Simulation summary

Within r2SCAN+rVV10, Hf0.5Zr0.5O2 in the antipolar Pbca structure with a cation-site Ce doping level of 6.25% (coherent with the (001) plane of the polar phase at +3% biaxial strain, in its own most stable orientation, one SQS supercell (Hf15Zr15Ce2O64)) is found to have an effective coordination number (ECN) of Ce of 6.7, a mean bond distance of Ce to its bonded neighbours of 2.285 Å, an effective coordination number (ECN) of Hf of 6.8, a mean bond distance of Hf to its bonded neighbours of 2.159 Å, an effective coordination number (ECN) of Zr of 6.8 and a mean bond distance of Zr to its bonded neighbours of 2.172 Å.